Calculated properties

bilayer of H-WSeTe (Se-W-Te from the bottom) on H-WSeTe (Te-W-Se from the bottom) in AbA BaB stacking, sites lettered from the bottom, anions in capitals; r2SCAN+rVV10 (remark: not checked against measurements); vertical distance between the nearest atomic planes of adjacent layers: 3.227 Å; interlayer shear mode of rigid layers: 13.4 cm^-1; rigid-layer compressional mode frequency: 24.9 cm^-1